First-principles data

A V_O (q = 0) center in ScCu₂O₄ in I4₁/a (O-rich) was studied in r2SCAN, where its formation energy E_f equals 2.17 eV.